DFT results

ZnSnN2 (space group R3m, #160) was studied in GGA-PBE, where its volumetric mass density equals 6.255 g cm⁻³, its mean nearest-neighbour (NN) spacing equals 2.065 angstrom, its unit-cell edge length a equals 3.425 angstrom, its c-axis length equals 16.63 angstrom and its mean first-shell distance ⟨R⟩ for the Sn site equals 2.036 angstrom. BiSbS3 (space group Cm, #8) was studied in PBE+D3(BJ), where its volumetric mass density equals 5.859 g cm⁻³, its mean nearest-neighbour (NN) spacing equals 2.579 angstrom, its unit-cell edge length a equals 14.30 angstrom, its unit-cell parameter b equals 3.845 angstrom, its c-axis length equals 8.826 angstrom and its angle between the a and c axes of the conventional cell equals 94.16 degrees. When GdCu5 (P6/mmm) is measured, a = 5.02, c = 4.12 Å (CaCu5 type). Within GGA-PBEsol, hexagonal GdCu5 is found to have a volumetric mass density of 9.099 g cm⁻³, a mean nearest-neighbour (NN) spacing of 2.543 angstrom, a unit-cell edge length a of 4.982 angstrom, a c-axis length of 4.032 angstrom and a mean first-shell distance ⟨R⟩ for the Cu site of 2.481 angstrom. Experiment gives Cu2ZnSnSe4 (I-4) a density of 5.67 g/cm³. Within GGA-PBE, Cu2ZnSnSe4 (space group Ama2, #40) is found to have a volumetric mass density of 5.397 g cm⁻³, a mean nearest-neighbour (NN) spacing of 2.454 angstrom, a unit-cell edge length a of 8.141 angstrom, a unit-cell parameter b of 8.218 angstrom and a c-axis length of 11.54 angstrom. Within GGA-PBEsol, YAlN2 (space group I4_1/amd, #141) is found to have a volumetric mass density of 5.096 g cm⁻³, a mean nearest-neighbour (NN) spacing of 2.041 angstrom, a unit-cell edge length a of 4.684 angstrom, a c-axis length of 8.549 angstrom and an average of the 6 shortest interatomic distances from the Al site of 2.215 angstrom. Within GGA-PBE, Ag2GaAlS4 (space group Ama2, #40) is found to have a volumetric mass density of 4.111 g cm⁻³, a mean nearest-neighbour (NN) spacing of 2.327 angstrom, a unit-cell edge length a of 7.979 angstrom, a unit-cell parameter b of 8.124 angstrom and a c-axis length of 10.98 angstrom. Within GGA-PBE, P2MoO8 (space group Pnnm, #58) is found to have a volumetric mass density of 3.095 g cm⁻³, a mean nearest-neighbour (NN) spacing of 1.572 angstrom, a unit-cell edge length a of 7.232 angstrom, a unit-cell parameter b of 8.144 angstrom, a c-axis length of 5.209 angstrom and an average of the 6 shortest interatomic distances from the Mo site of 1.920 angstrom. Within GGA-PBEsol, KCuAs (space group P6_3/mmc, #194) is found to have a volumetric mass density of 4.035 g cm⁻³, a mean nearest-neighbour (NN) spacing of 2.714 angstrom, a unit-cell edge length a of 4.030 angstrom, a c-axis length of 10.39 angstrom and an average of the 3 shortest interatomic distances from the Cu site of 2.327 angstrom. NbVC2 (space group R-3m, #166) was studied in GGA-PBE, where its volumetric mass density equals 6.849 g cm⁻³, its mean nearest-neighbour (NN) spacing equals 2.148 angstrom, its unit-cell edge length a equals 3.076 angstrom, its c-axis length equals 14.90 angstrom and its average of the 6 shortest interatomic distances from the Nb site equals 2.207 angstrom. HfGe3O8 (space group Pmmm, #47) was studied in GGA-PBE, where its volumetric mass density equals 6.854 g cm⁻³, its mean nearest-neighbour (NN) spacing equals 1.931 angstrom, its unit-cell edge length a equals 2.993 angstrom, its unit-cell parameter b equals 6.484 angstrom, its c-axis length equals 6.546 angstrom and its average of the 6 shortest interatomic distances from the Ge site equals 1.948 angstrom. PdCo3 (space group Fm-3m, #225) was studied in GGA-PBEsol, where its volumetric mass density equals 9.968 g cm⁻³, its mean nearest-neighbour (NN) spacing equals 2.484 angstrom, its unit-cell edge length a equals 5.736 angstrom and its average of the 8 shortest interatomic distances from the Co site equals 2.484 angstrom. MgAu3 (space group P6_3/mmc, #194) was studied in GGA-PBE, where its volumetric mass density equals 14.36 g cm⁻³, its mean nearest-neighbour (NN) spacing equals 2.897 angstrom, its unit-cell edge length a equals 5.826 angstrom, its c-axis length equals 4.841 angstrom and its average of the 12 shortest interatomic distances from the Au site equals 2.932 angstrom.